Rh(acac)3* → Rh(CH₃C(O)CHC(CH₂)O)(acac)2* + H* on Rh(111), acac: acetylacetonate | rev-vdW-DF2 (remark: this method missed its lab check) | activation energy (E_a) relative to the adsorbed reactant state: 0.39 eV | apparent activation energy relative to the gas-phase reactant: -2.05 eV